Simulation summary

Q: What does r2SCAN ΔSCF give for a nearest-neighbor Cd_Ga–S_N pair in wurtzite GaN in P6_3mc (charge 0, atom: S with 3 Ga at 2.22 to 2.23 Å and 1 Cd at 2.42 Å, part of the defect) (remark: such values missed their lab check, which had only other elements)?
A: The S 2p BE shift referenced to the sulfur-on-nitrogen defect with charge +1 is -0.74 eV, the S 2p BE shift due to initial-state effects, relative to the S-on-N defect at q = +1 is -0.75 eV and the final-state component of the S 2p CLS (vs. S_N with q = +1) is 0.01 eV.